{"compound": "tetragonal gamma-lithium aluminate", "system": "(001) face, 11.0 Å thick film", "method": "rigid-ion Morse (force field)", "surface energy [J/m²]": 2.0}
{"compound": "NaHS", "system": "(100) film, about 11 Å thick (on the ordered crystal's own axes), with K for the outermost Na", "method": "DFT (PBEsol)", "height between the outermost atoms [Å]": 9.874, "distance from a replaced site to the nearest atom of the rest of the film [Å]": 2.800}
{"compound": "Ta2GeTe", "space_group": "Imm2", "method": "PET-OMat-S (machine-learned potential)", "formation energy [eV per atom]": 0.0}
{"compound": "CaCdS2O8", "space_group": "Amm2", "system": "(010) surface, 6.9 Å film", "method": "revPBE+D3", "electron affinity [eV]": 3.2}
{"compound": "hexagonal ZrSSe", "space_group": "P-6m2", "system": "neutral missing selenium atom (v_{Se}), 24-atom cell, μ_i = μ_i(pure element)", "method": "PBE+D3(BJ)", "formation energy [eV]": 2.2}
{"compound": "monoclinic TiMoAl6", "space_group": "C2/m", "system": "(010) face, 9.5 Å thick film", "method": "rev-vdW-DF2", "work function [eV]": 4.6}
{"compound": "SrPbCl4", "system": "(11-20)-cut slab, ≈8-Å-thick layer, film plane {110} in the underlying cubic frame", "method": "PBE0@PBE", "ionization energy [eV]": 7.7}
{"compound": "KAlMo2O8", "space_group": "P-3m1", "system": "(10-10) surface, 9.7 Å film", "method": "DFT (PBEsol)", "calculated band gap [eV]": 0.6}
{"compound": "rhombohedral Ga3AlO6", "space_group": "R3", "method": "DFT (LDA)", "formation energy [eV per atom]": -2.5}
{"compound": "zinc-blende GaSb", "space_group": "F-43m", "system": "(110) surface, 8.8 Å film", "measured": "electron affinity 4.06 eV (single crystal, (110) face, photoelectric threshold minus gap)", "method": "DFT (PBE)", "electron affinity [eV]": 4.0}
{"compound": "rhombohedral Y2GeI2", "space_group": "R-3m", "system": "2D sheet, thickness 1 layer", "method": "DFT (LDA)", "ionization energy [eV]": 4.7}
{"compound": "orthorhombic Sb2S2BrI", "space_group": "Pmn2_1", "method": "PBEsol+D3", "calculated band gap [eV]": 1.6}
{"compound": "SiGe", "space_group": "C2/c", "system": "(110) surface, 9.9 Å film, hydrogen-capped", "method": "DFT (r2SCAN)", "electron affinity [eV]": 3.3}
{"compound": "ZrTiCu2", "space_group": "P4/mmm", "method": "DFT (PBE)", "formation energy [eV per atom]": -0.1}
{"compound": "trigonal Pt2Ni", "space_group": "P-3m1", "system": "(0001) face, 19.4 Å thick film", "method": "DFT (PBEsol)", "surface energy [J/m²]": 1.4}
{"compound": "trigonal PtNiAl3", "space_group": "P3m1", "system": "manganese dopant on a nickel site (Mn_{Ni}), 1 out of 6", "method": "DFT (r2SCAN)", "lattice constant a [Å]": 4.139, "lattice constant c [Å]": 5.053, "mean distance from the doped site to its 11 nearest neighbours [Å]": 2.653, "change in volume per atom [%]": 1.569}
{"compound": "silver", "system": "substitutional copper dopant (Cu_{Ag}), 1 out of 27", "method": "DFT (PBEsol)", "remark": "doubtful", "density of states within about 0.4 eV of the Fermi level [states/eV per atom]": 0.267}
{"compound": "rhombohedral BaPbS2", "space_group": "R-3m", "method": "DFT (PBEsol)", "bulk modulus [GPa]": 53}
{"compound": "bcc iron", "space_group": "Im-3m", "system": "(001) face, 5.7 Å thick film", "measured": "Fe (δ, Im-3m): mean surface energy 1.91 J/m² (at melting point, in argon, zero creep)", "method": "DFT (PBE)", "surface energy [J/m²]": 2.5}
{"compound": "tetragonal YVRu2", "space_group": "P4/mmm", "method": "DFT (PBE)", "remark": "doubtful: it includes the strain energy of another functional's geometry", "formation energy [eV per atom]": -0.2}
{"compound": "HfZrSe3Te", "space_group": "Pm", "method": "PBE+D3(BJ)", "calculated band gap [eV]": 0.0}
{"compound": "Ge2STe", "space_group": "Cm", "system": "neutral Ge vacancy (site 2 of 2), under -2% of biaxial strain in the (100) plane ({0001} on the underlying hexagonal axes), 36-atom cell, from the pure elements", "method": "DFT (PBE)", "remark": "doubtful: it includes the strain energy of another functional's geometry", "formation energy [eV]": 0.5}
{"compound": "tetragonal SiC3", "space_group": "P-4m2", "method": "MEAM (force field)", "volume [Å³ per atom]": 7}
{"compound": "orthorhombic tin monoxide", "space_group": "Pmn2_1", "system": "2D sheet, thickness 1 layer", "measured": "SnO (P4/nmm): electron affinity 3.8 eV (printed film about 4 nm thick, UPS)", "method": "r2SCAN+D3(BJ)", "electron affinity [eV]": 2.8}
{"compound": "orthorhombic InGaNAs", "space_group": "I2_12_12_1", "method": "DFT (PBEsol)", "calculated gap between filled and empty levels [eV]": 0.000}
{"compound": "Janus PtSSe", "method": "PBE+D3(BJ)", "lattice constant a [Å]": 3.679, "lattice constant c [Å]": 4.710}
{"compound": "rhombohedral K4SeTe", "space_group": "R-3m", "method": "DFT (PBE)", "electron effective mass [electron masses]": 0.31}
{"compound": "monoclinic Pt3NiSi4", "space_group": "P2_1/m", "system": "(010) face, 3.5 Å thick film", "method": "r2SCAN+rVV10", "work function [eV]": 4.8}
{"compound": "CdZnSe2", "space_group": "P3m1", "system": "(11-20) surface, 12.4 Å film", "method": "HSE06@PBE", "ionization energy [eV]": 6.3}
{"compound": "HfO2", "space_group": "Pbca", "system": "(001) surface, 15.2 Å film", "measured": "HfO2 (phase not stated): electron affinity 2.7 eV", "method": "DFT (PBEsol)", "electron affinity [eV]": 3.6}
{"compound": "rhombohedral Ta2BP", "space_group": "R-3m", "method": "DFT (PBE)", "remark": "doubtful: it includes the strain energy of another functional's geometry", "formation energy [eV per atom]": -0.6}
{"compound": "trigonal In2GaN3", "space_group": "P3m1", "system": "neutral missing gallium atom (v_{Ga}) (site 2 of 2), supercell size: 36 atoms", "method": "PBEsol+D3(BJ)", "calculated widest gap near the Fermi level [eV]": 0.314, "calculated gap between filled and empty levels [eV]": 0.000}